Formula & System & Method & Distance between Si and its nearest neighbor Se in the +1 charge state [Å] & Si dopant offset from the lattice site at q = +1 [Å] \\
\hline
rhombohedral bismuth selenide & point defect Si$_{\mathrm{Bi}}$ & hybrid DFT (HSE06) & 2.29 & 0.72 \\